Calculated properties

r2SCAN meta-GGA run on La₂O₄SeSi (space group Pbcm, #57) finished: net magnetic moment μ = 0.00 μB per atom